First-principles data

| Formula | Symmetry | System | Method | Remark | Result |
|---|---|---|---|---|---|
| gaseous CuO | - | name: copper monoxide | ωB97M-V without VV10//ωB97X-D3(BJ) | not checked against measurements | mean static electronic polarizability 4.35 Å³ |
| the aqueous cleavage of the Ge-Ge bond of Ge(OGeH3)3-GeH3 (a cluster model of germanium under its native oxide) by OH⁻ | - | 3 further explicit waters, etchant at 1 mol/L, associative path | ωB97M-V/C-PCM//B3LYP-D4 | this method missed its lab check; the change with temperature is unreliable; ωB97M-V's barriers for Ge and SiGe are far above those from measured etch rates | log10 of the Eyring rate per bond in s⁻¹ (80 °C, 1 mol/L of etchant) 1.1 |
| a-Ta2O5 (4.7 OH/nm²) after the reaction O-H* + Ru(tmm)(CO)3 → O-Ru(CO)3(tmm·H)* | - | reaction Ru(CO)3(tmm·H)* + H2 → RuH(CO)3(tmm·H)* + H* (with that H on an atom that held the fragment, and then RuC7H8O3 leaves to the gas), 1.27 nm² cell | r2SCAN+rVV10 | one patch of a glass that a learned potential made; the slab has a lower form | Bader charge of the reacting O atom at the transition state -1.23 e; Bader charge of the reacting Ru atom at the transition state 0.98 e |
| gas-phase reaction GaBr3(NH3) → GaBr3 + NH3 | - | - | a collision-limit estimate on ωB97M(2)//PBE0-D3(BJ) | not checked against measurements | log10 of an upper bound on the high-pressure rate constant in s⁻¹ (200 °C) 3.8; log10 of an upper bound on the high-pressure rate constant in s⁻¹ (300 °C) 6.1; log10 of an upper bound on the high-pressure rate constant in s⁻¹ (400 °C) 7.7 |
| Si(100)-(2×1):Cl with one Cl per dimer atom | - | reaction Cl* + PH3 → PH2* + HCl, 1.18 nm² cell | r2SCAN+rVV10 | not checked against measurements; the gaseous product is hardly bound there | reaction energy (from the separated reactants to the adsorbed products) 0.69 eV |
| gas-phase reaction MoO2Br2 + Si(OCH3)(OSiH3)3 → MoO2(CH3O)Br + SiBr(OSiH3)3 | - | second reactant: a molecular model of a methoxy group; surface modeled: silica | ωB97X-D3(BJ) | - | transition-state entropy at 298 K and 1 bar (relative to the separated reactants, singlet path) -235.7 J/(mol K); zero-point contribution to the transition-state enthalpy (relative to the separated reactants, singlet path) 5.4 kJ/mol |
| monoclinic hafnia | - | In diffusing interstitially, path: the lowest for long-range travel within one plane, charge +1 | DFT-r2SCAN | a rival form or path lies close; not checked against measurements | lowest principal value of the saddle's elastic dipole less the ground state's orientation average (positive if it expands the crystal) 0.9 eV; middle principal value of the saddle's elastic dipole less the ground state's orientation average (positive if it expands the crystal) 8.6 eV; highest principal value of the saddle's elastic dipole less the ground state's orientation average (positive if it expands the crystal) 16.1 eV |
| bare Mo(110) | - | reaction MoCl5 → MoCl4* + Cl* at a full inhibitor layer of (dimethylamino)trimethylsilane (bound by SiMe3(NMe2) → SiC5H14N* + ½ H2; 2.0 per nm²), less one molecule per cell,, 1.54 nm² cell | r2SCAN+rVV10 | not checked against measurements | reaction energy (from the separated reactants to the adsorbed products) -7.40 eV |
| TaB2 (tantalum diboride) | P6/mmm | Al-for-B substitution | DFT-r2SCAN | - | Bader charge of Al 2.03 e; magnetic moment of Al 0.0 μB; relaxation volume 10.9 Å³; shortest Al-B distance 1.97 Å; shortest Al-Ta distance 2.54 Å |
| the aqueous conversion of [In(CH3N5)(OH)2(H2O)3]⁺ (distorted octahedral, singlet, ligand bound by 1 ring N, protonated at ring N) to [In(CH2N5)(OH)(H2O)5]⁺ (pentagonal bipyramidal, singlet, ligand bound by 1 ring N) | - | balanced by liquid water; ligand, in any protonation state: 5-aminotetrazolate | ωB97M-V/SMD//B3LYP-D4 with no outer waters | not checked against measurements | standard Gibbs energy change at 25 °C 9.9 kJ/mol |
| DMA on clean Ru(0001) | - | coverage 0.99 per nm², intact | vdW-DF2 | - | shortest bond from adsorbate N to surface Ru 2.36 Å |
| 1,2,4-triazole adsorbed on bare α-MoO3(010) | - | coverage 0.77 per nm², intact | HSE06-D3//r2SCAN+rVV10 | - | adsorption energy (negative if bound) -0.36 eV |
| the gas-phase dissociative electron attachment e⁻ + RuF(NH2) → RuF⁻ + NH2 | - | - | CCSD(T)//ωB97X-D3(BJ) | not checked against measurements | thermochemical threshold energy at 0 K 1.94 eV |
| protonolysis channel of the gas-phase WF6 + CH3CH(CH3)OH reaction leading to W(CH3CH(CH3)O)F5 + HF | - | - | PW6B95-D3(BJ)//ωB97X-D3(BJ) | the same calculation in ωB97M-V missed its lab check on transition metals' reaction enthalpies | reaction enthalpy at 298 K -31.0 kJ/mol |
| Cl⁻ + SiF2⁺ ion-pair channel of gas-phase SiF2Cl under electron impact | - | - | r2SCAN-D4//ωB97X-D3(BJ) | not checked against measurements | thermochemical threshold energy at 0 K 9.86 eV |
| α-cristobalite SiO2(101) with 4.9 single silanols per nm² | - | etch step (*O)3Si(CH3) + H2O(g) → (*O)3Si(OH) + CH4(g) (H2O replacing CH3), 1.63 nm² cell | r2SCAN+rVV10 | this method missed its lab check on barriers | activation barrier (from the adsorbed state) 2.30 eV; transition-state energy (relative to the separated reactants) 1.58 eV; reverse barrier (from the adsorbed products) 2.94 eV |
| InGaZnO4 | P2/m | Li on Zn's site next to N on O's site, Ga and Zn ordered in rows, charge +3, C1 symmetry, local vibrational mode: the highest of 3 found about its light atoms | DFT-r2SCAN | its lab check passed, but had no case like this; further local modes may be missing | harmonic wavenumber 1134 cm-1; harmonic wavenumber (¹⁵N in place of ¹⁴N at the defect's N) 1113 cm-1; harmonic wavenumber (¹⁸O in place of ¹⁶O at an O 1.33 Å from the defect's N) 1113 cm-1 |
| amorphous multicomponent oxide with In, Ga and Zn cations in a mole ratio of 5:1:6 | - | Zn atom (bonded to 4 O; 3.87 Å from the defect) at an O vacancy holding one H (charge +1; as H on metal; the missing O was bonded to 2 In and 2 Zn; nearest metals Zn at 2.2 Å, In at 2.2 Å, Zn at 2.6 Å, Zn at 2.6 Å and In at 2.7 Å) | DFT-r2SCAN | not checked against measurements; a learned potential made the glass; without the cell's charged background, about 0.2 eV higher per unit of positive charge; with the core hole its sign may differ | initial-state Zn 1s binding-energy shift (relative to its element's mean in the defect-free film) -0.11 eV; initial-state Zn 1s binding-energy shift (relative to the same atom without the defect) 0.04 eV |
| Pd (palladium) | Fm-3m | in tension along [110], other stresses relaxed | DFT-r2SCAN | a lower, probably false magnetic state was set aside; run without spin, though a magnetic state lies lower at the highest stress | true tensile stress (at 12.5% tensile strain) 3.17 GPa |
| Ta at the coincidence heterointerface of Cu(111) on Si-terminated 3C-SiC(111) | - | substituting for Cu 1.0 Å from the interface plane, one solute atom per 0.72 nm², matched at 13:9 surface cells, rotated by 13.9°, SiC strained by -1.4% and -1.4% | DFT-r2SCAN | not checked against measurements; an idealized interface, with no sites tried inside the SiC | segregation energy from a substitutional site in bulk Cu (negative if bound) -1.07 eV |
| aqueous species GeH2(OH)–TeGeH3 | - | before any attack on the bond shown by the dash | ωB97M-V/SMD//B3LYP-D4 | - | Ge-Te Wiberg bond order (bond to the leaving group) 1.01; intrinsic atomic orbital charge on the central Ge 0.75 e; intrinsic atomic orbital charge on the leaving Te -0.18 e; HOMO energy -8.332 eV; LUMO energy (may be a diffuse state) 0.651 eV |
| C2H5(ads) → CH3CH(ads) + H(ads) on CoSi2(110) with mixed Co/Si termination | - | - | harmonic transition-state theory on r2SCAN+rVV10//rev-vdW-DF2 | the same calculation in rev-vdW-DF2 missed its lab check on barriers | log10 of the forward rate constant in s⁻¹ (200 °C) 9.6; log10 of the forward rate constant in s⁻¹ (300 °C) 10.1; log10 of the forward rate constant in s⁻¹ (400 °C) 10.5; log10 of the backward rate constant in s⁻¹ (300 °C, per site at unit coverages) 7.7 |
| V_O containing one H in amorphous In_1Ga_3Zn_2O_x | - | charge -1, with H bonded to Zn at 1.57 Å, and 2.73 Å from the nearest O | DFT-r2SCAN | a learned potential made the glass; this method's wavenumbers just missed their lab check | highest harmonic wavenumber of H 1672 cm-1; Bader charge of H -0.43 e |
| Mo(110) (bare) against a-Si3N4 terminated by NH2 at 4.3 per nm² and NH at 4.3 per nm² | - | initial uptake of Mo(CO)6 after the inhibitor (dimethylamino)trimethylsilane (100 Pa; a full layer wherever it stays), precursor at 10 Pa | transition-state theory on r2SCAN+rVV10 (no better than guessing on published processes) | this method missed its lab check on sticking probabilities; first steps on ideal surfaces, not a film's selectivity; one patch of a glass that a learned potential made; the slab has a lower form; this approach missed its lab check on selectivity; uptake on Mo(110) is rough | log10 of the uptake rate on Mo(110) over that on Si3N4 (150 °C) 2.7; log10 of the uptake rate on Mo(110) over that on Si3N4 (250 °C) 1.9; log10 of the uptake rate on Mo(110) over that on Si3N4 (350 °C) 1.4 |
| SiMe4 adsorbed on fluorinated monoclinic ZrO2(-111), with 18.0 F per nm² | - | coverage 0.75 per nm², intact | RPBE-D3//r2SCAN+rVV10 | not checked against measurements; the surface is metastable, as it has a lower form | adsorption energy (negative if bound) -0.35 eV |
| cyclo-CH2CH2CH2CHCHCH_ads at the Ni(111) surface | - | - | RPBE//rev-vdW-DF2 | the same calculation in rev-vdW-DF2 missed its lab check | formation energy (against CH4(g) and H2(g)) 6.62 eV |
| an isolated pair of neutral Rh atoms | - | lowest electronic state found, the interaction energy over the bare nuclei's repulsion | scalar-relativistic r2SCAN | not checked against measurements | screening function (1.4 Å apart) 0.00122; screening function (1.5 Å apart) 0.000729; screening function (1.6 Å apart) 0.000388; screening function (1.8 Å apart) 1.95e-05; screening function (2 Å apart) -0.000135; screening function (2.2 Å apart) -0.000187 |
| gas-phase reaction Ti(NEtMe)(OMe)3 → Ti(NEtMe)(OMe)2 + OMe | - | - | r2SCAN-D4//PBE0-D3(BJ) | not checked against measurements | bond dissociation enthalpy at 298 K 396.4 kJ/mol |
| Ba2NiSi3 | P-62m | r2SCAN structure | HSE06 + Boltzmann transport with a constant mean free path | the same calculation in r2SCAN missed its lab check; the mean Hall coefficient's sign depends on the scattering that is assumed; so anisotropic that a polycrystal's value can lie far from the mean | ordinary weak-field Hall coefficient at 295 K (negative if electron-like) (field along a) -2.82 ×10⁻¹⁰ m³/C; ordinary weak-field Hall coefficient at 295 K (negative if electron-like) (field along c) -33.5 ×10⁻¹⁰ m³/C; ordinary weak-field Hall coefficient at 295 K (negative if electron-like) (averaged over directions) -13.1 ×10⁻¹⁰ m³/C |
| the gas-phase ligand exchange Cu(Me-amd) + SiH3N(CH3)2 → Cu(N(CH3)2) + SiH3N(C(CH3)(NCH3))(CH3) | - | Me-amd: N,N'-dimethylacetamidinate | PW6B95-D3(BJ)//ωB97X-D3(BJ) | not checked against measurements | reaction enthalpy at 298 K 69.8 kJ/mol |
| hydrogenated a-SiC containing 42 atom % H (Si40C44H60 supercell) | - | reaction Si-H + HCl → Si-Cl + H2 of one molecule with one Si-H bond, at one 1.48 Å bond picked as typical, with the attacked Si bonded to H at 1.48, C at 1.85, C at 1.87 and C at 1.89 Å, and the leaving H to 1 Si | transition-state theory on r2SCAN+rVV10 | not checked against measurements; the glass is a bond-switching model; no tunnelling or back reaction | log10 of the prefactor in s⁻¹ (including the zero-point term, 25 °C) 12.4; log10 of the rate constant in s⁻¹ (once the molecule is beside the bond, 400 °C) 0.2; log10 of the rate per bond in s⁻¹ (in equilibrium with the gas at 1 bar, 400 °C) -7.7; log10 of the prefactor in s⁻¹ (including the zero-point term, 400 °C) 12.5; log10 of the rate constant in s⁻¹ (once the molecule is beside the bond, 900 °C) 5.5; log10 of the rate per bond in s⁻¹ (in equilibrium with the gas at 1 bar, 900 °C) -2.0 |
| Si0.5Ge0.5(100)-(2×1) slab whose dimer atoms each carry one H | - | Cl atom (bonded to Si of the surface) of reacted Cl2 (split into Cl (on Ge) and Cl (on Si)), coverage 0.82 per nm² | PBEsol ΔSCF on r2SCAN+rVV10 geometries | not checked against measurements; one random arrangement of the alloy; other products may be lower | core-level Cl 2p3/2 binding-energy shift (relative to Cl bonded to Cl in gaseous Cl2) -4.12 eV |